According to r2SCAN+rVV10, monoclinic lead titanium oxide Pb3TiO5 (P2_1) has a B0 of 31 GPa.

According to diffusion Monte Carlo on cohesion (with LDA's fixed nodes), AlOI (Pca21) has a DMC atomization energy per atom of 4.72 eV per atom.

According to r2SCAN+U, orthorhombic CuSiO3 (Cmcm) has a magnetization M of 0.00 μB per atom.

According to r2SCAN, hexagonal Hf-Nb-Mn-Ga compound HfNbMn3Ga (P6_3mc) has a calculated energy band gap of 0.00 eV.

At the r2SCAN level, orthorhombic Rb-Hg compound Rb3Hg2 (Immm) shows an atomic volume of 48.7 Å³/atom.

At the r2SCAN level, Mg3RuO5 (C2/m) shows a ΔEf of -2.28 eV per atom.

According to HSE06, Hf12Re3Ir49 (I4/mmm) has a calculated energy band gap of 0.00 eV.

At the r2SCAN level, trigonal Mg-V-Be compound MgVBe2 (P3m1) shows an atomic volume of 13.1 Å³/atom.

According to r2SCAN, trigonal Fe-Ni-Al compound FeNi9Al2 (P-3m1) has a magnetization M of 0.60 μB per atom.

At the r2SCAN level, an orthorhombic Sc-Ni-In compound Sc12Ni5In(111) slab (Immm) (spin polarization neglected) shows a workfunction of 3.59 eV.

According to r2SCAN+rVV10, orthorhombic Si3PF (Cmc2_1) has a calculated density of 2.33 g/cc, an E_compound − E_competing phases of 96 meV/atom and a cohesive energy Ec of 4.60 eV per atom.

At the HSE06 level, rhombohedral Mn2Ba3As2Te2 (R-3m) shows an atomic volume of 33.2 Å³/atom.

According to r2SCAN, tetragonal Co-Ni-Pd-Cu compound Co3Ni2PdCu4 (P4/mmm) has a ΔEf of -0.02 eV per atom.

At the r2SCAN level, the (111) surface of PaNiSn (F-43m) shows a surface energy per unit area of 1.64 J m-2.

According to GW (G0W0 from HSE06), triclinic K8SrCaW4ReO24As (P1) (start: HSE06) has a calculated energy band gap of 6.42 eV.

At the HSE06 level, rhombohedral bismuth protactinium oxide BiPaO4 (R-3m) shows a ΔEf of -2.71 eV per atom.

At the r2SCAN level, SrRu2O4 (I41) shows an atomic volume of 13.4 Å³/atom.

According to a search for other structures (r2SCAN, from learned potentials' guesses), orthorhombic Cs-Zn-Sn compound Cs2ZnSn (Cmcm) has an energy of the lowest competing structure found in a search relative to this crystal of 7 meV/atom.

At the r2SCAN+rVV10 level, orthorhombic vanadium gold beryllium antimonide VAu5BeSb3 (Fmmm) shows a calculated density of 12.07 g/cc, an E_compound − E_competing phases of 46 meV/atom, a cohesive energy Ec of 3.70 eV per atom and a DOS at the Fermi level of 0.37 per eV per atom.

At the r2SCAN level, tetragonal copper zinc oxide CuZn3O3 (P4/nmm) shows a calculated energy band gap of 0.00 eV.

According to r2SCAN, CrAu5 (P-3m1) has an atomic volume of 17.2 Å³/atom.

According to r2SCAN+U, triclinic copper cobalt indium oxide CuCoInO4 (P-1) has a calculated density of 6.40 g/cc and an E_compound − E_competing phases of 56 meV/atom.

According to r2SCAN, hexagonal molybdenum chromium phosphide MoCrP2 (P-6m2) has a magnetization M of 0.00 μB per atom.

According to r2SCAN, tetragonal Mn-Fe-Ga compound Mn2FeGa (P4/mmm) has a calculated energy band gap of 0.00 eV.

At the r2SCAN+rVV10 level, V2Bi (I4/mmm) shows a calculated density of 8.56 g/cc, a cohesive energy Ec of 4.11 eV per atom and a DOS at the Fermi level of 0.50 per eV per atom.

According to r2SCAN, orthorhombic rhenium osmium boride Re9Os9B2 (Pmm2) has a ΔEf of -0.12 eV per atom.

According to HSE06, Y4InAl3 (P4/mmm) has a calculated energy band gap of 0.00 eV.

According to PBEsol, tetragonal VSi4C5 (I-4) has a maximum local moment m_max of 0.67 Bohr magnetons, a magnetic polarization J of 0.11 T, a modulus of the electron spin polarization P(EF) of 91 % and a magnetic energy difference ΔE = E_other − EFM (lowest-energy other order) of 19 meV per magnetic atom.

According to r2SCAN, Na2MnAlH6 (Fm-3m) has a ΔEf of -0.04 eV per atom.

At the r2SCAN level, tetragonal Mn-Fe compound Mn4Fe5 (P4/nmm) shows a ΔEf of 0.02 eV per atom.

At the r2SCAN level, Zr2TiC3 (P-3m1) shows a shear modulus μ of 172 GPa and an elastic modulus of 416 GPa.

According to HSE06, SrC2 (I4/mcm) has a calculated min. direct gap of 2.63 eV.